Calculated properties

lithium thioindate (space group P3m1, trigonal)
functional: HSE06 with spin-orbit coupling
difference between the direct and fundamental band gaps (HSE06+SOC): 0.21 eV
HSE06 band gap reduction due to spin-orbit coupling: 0.01 eV

Mg3CdTe4 (space group P-43m)
functional: G₀W₀@r²SCAN (with r²SCAN's spin-orbit coupling added)
calculated direct bandgap Eg,dir (G0W0 with SOC): 3.14 eV
lowest direct bandgap relative to the fundamental bandgap (one-shot GW with spin-orbit interaction): 0.00 eV

yttrium carbodiimide (space group C2/m, monoclinic)
functional: r²SCAN
V/N: 12.8 Å³/atom

La3Ni6Si2 (space group Im-3m), (110) surface
functional: r²SCAN
remark: on the LaNiSi side of (110), next to La
r2SCAN E_act for NH3_ads dissociation: 0.54 eV
NH3 dissociation TS energy (r2SCAN): -0.23 eV

Er3GeN2 (space group P6_3/mmc, hexagonal), (10-10) surface plane
functional: r²SCAN
WF: 2.67 eV

inverse spinel magnesium indium sulfide (space group Imma, orthorhombic), (013) surface plane
functional: r²SCAN
surface energy γ: 0.59 J/m2

B2 iron rhodium, (210) surface plane
functional: r²SCAN
surface energy γ: 2.38 J/m2

GdMg3Ni8 (space group R3m)
functional: r²SCAN
formation energy from the elements: -0.23 eV per atom

rhombohedral BiAlO3 (space group R3c, rhombohedral)
functional: a fit to the RPA's screening (on r²SCAN's bands)
range-separation parameter of the model dielectric function: 1.42 Å⁻¹

TaNi5 (space group Cmmm, orthorhombic)
functional: r²SCAN
bulk modulus: 234 GPa

HgAlSbTe (space group R3m), elements: metals
functional: r²SCAN+rVV10
minimum swap energy ΔE_swap over pairs of unlike atoms: 0.06 eV

Bi4Te5S (space group R-3m)
functional: r²SCAN
magnetization M: 0.00 Bohr magnetons per atom

Ba3Hf2O7 (space group I4/mmm, tetragonal)
functional: r²SCAN+U
mass density: 7.70 g cm⁻³
energy relative to competing phases: -1 meV per atom

chalcopyrite zinc silicon arsenide
functional: derived from HSE06+D3, and from the study of doping limits (r²SCAN, against HSE06's band edges)
energy span from the hole-doping limit to the electron-doping limit: 1.62 eV

Ba16YAg8Sc7O32 (space group I4/mmm, tetragonal)
functional: HSE
calculated band-gap energy: 3.16 eV

TbMn2Ge2 (space group I4/mmm, tetragonal)
functional: r²SCAN
V/N: 18.1 Å³/atom

δ′-SrSiO3 (space group P21/c), interstitial Na
functional: the study of a defect (r²SCAN, against HSE06's band edges, with one trapped carrier's self-interaction removed)
defect formation energy (DFE) with EF at the center of the band gap, under defect-favoring growth conditions: 0.74 eV
formation energy of interstitial Na at mid-gap, referenced to elemental Na: 0.10 eV

indium disilicate (space group C2/m, monoclinic)
functional: B3LYP
calculated band-gap energy: 4.82 eV

TaBSe (space group Cmcm)
functional: r²SCAN+rVV10
magnetization M: 0.00 Bohr magnetons per atom

La4NiMnTi2O12 (space group P-1, triclinic)
functional: r²SCAN+U
mass density: 6.36 g cm⁻³
energy relative to competing phases: 3 meV per atom

LiPdZn4 (space group Cmcm, orthorhombic)
functional: r²SCAN+rVV10
magnetization M: 0.00 Bohr magnetons per atom

V6GeAs (space group Pm-3, cubic)
functional: r²SCAN
formation energy from the elements: -0.46 eV per atom

Y4C5 (space group P2/m)
functional: r²SCAN
formation energy from the elements: -0.47 eV per atom

Sn8O8(SO4)7(SeO4) (space group C2, monoclinic)
functional: r²SCANh
formation energy from the elements: -1.46 eV per atom